DFT results

Compound, System, Method, Remark, Quadrupole coupling C_Q of ¹⁷O [MHz]
amorphous InGaZnO4 (cooled at 3 K/ps), "O atom (bonded to 3 In and 1 Zn at 1.99 to 2.21 Å), defect-free, quenched sample 2", r2SCAN with semicore states, such values missed their lab check; a learned potential made the glass, -1.78